compound & functional & remark & energy of reaction with all species adsorbed separately [eV] \\
\hline
the reaction CH2NH2* → CHNH2* + H* on N-terminated ε-TaN(10-11) & r2SCAN+rVV10//rev-vdW-DF2 & not checked against measurements & -0.56 \\
dissociation of adsorbed RuF into adsorbed Ru and F on Ru(0001) & RPBE//rev-vdW-DF2 & this method puts whole depositions too far uphill & 0.92 \\